| Formula | Symmetry | Case | Theory | Remark | Result |
|---|---|---|---|---|---|
| WS2 | P-6m2 | at 4.5 GPa | GFN1-xTB (tight binding) | - | conduction-band effective mass 0.76 m_0 |
| Rb2Zn3Cd5P2As4 | Fmm2 | - | r2SCAN-L | doubtful: it includes the strain energy of another functional's geometry | E_form -0.29 eV/atom |
| Rb2Li4UO6 | P-3m1 | - | HSE06 | - | E_form -2.21 eV/atom |
| TiSiO4 | I41/a | +1.5% uniaxial strain along [110] | TASK | - | computed smallest direct gap 3.173 eV |
| CsHgGaF6 | P312 | +4.5% shear strain between [11-20] and [1-100] | r2SCAN | doubtful | m_h* (harmonic average over directions) 9.214 m_0 |
| Y2Au2ZnHg2 | P-1 | - | HSE06 | doubtful: it includes the strain energy of another functional's geometry | energy relative to the ordered Cm structure -10.55 meV/atom |
| MgCuO2 | Cmme | - | WC | doubtful: it includes the strain energy of another functional's geometry | E_form -1.82 eV/atom |
| AuIn2Bi | R3m | - | PBEsol | - | mean atomic volume 26.0 Å3/atom |